Compound; Space group; Case; Theory; E_vac − E_CBM [eV]
CsGaBiH(11-20); P3m1; 11.3 Å film; DFT (LDA); 2.75
TlHfSe2Cl(001); P2_1/m; 8.5 Å film; r2SCAN+rVV10; 4.45
InGaPAs(100); Pmm2; 10.1 Å film; DFT-HSE06; 3.97
KYTe2; R-3m; (10-10) surface, 7.7 Å film; sX-LDA; 4.16
BaWFeP2(100); I-4m2; 3.8 Å film; vdW-DF2; 4.38
Ga4AlSb5; I-4; (100) surface, 14.5 Å film; HISS; 4.03
orthorhombic SiP2; Pnma; sheet, 1 layer; r2SCAN+rVV10; 4.18
ordered Hg0.6Zn0.4Te(100); Imm2; 8.9 Å film; r2SCAN+D4; 3.96
TlHBr2; -; slab model of the (100) surface, about 7 Å thick (on the ordered crystal's own axes), with Cl for the outermost Br; HISS+SOC; 3.22
Ca4AuAgN2(010); Amm2; 7.0 Å film; DFT-r2SCAN; 3.09
RbHgF2Br(110); P2_1/m; 3.9 Å film; DFT-PBEsol; 3.91
Si4C3Ge(100); Pmn2_1; 8.0 Å film; DFT (LDA); 4.76